Formula; System; Functional; Lowest Wiberg bond order from Ni to the ligand's ring N; Highest Wiberg bond order from Ni to the ligand's ring N; Lowest Wiberg bond order from Ni to water; Highest Wiberg bond order from Ni to water
aqueous species Ni(C2H2N3)(C2H3N3)(H2O)4⁺; "octahedral, triplet, ligand bound by 2 ring N, protonated at ring N; ligand, in any protonation state: 1,2,4-triazole"; ωB97M-V/SMD//B3LYP-D4 with no outer waters; 0.22; 0.25; 0.14; 0.15